- Bi8Te9 in R-3m, No. 166: HSE theoretical energy gap 0.00 eV
- KCuSe in P63/mmc: HSEsol theoretical energy gap 1.33 eV
- Be2LaH7 in P2_1, No. 4: HSE theoretical energy gap 4.74 eV
- TiTl4Te4 in P2_1/c, No. 14: r²SCAN+rVV10 theoretical energy gap 1.66 eV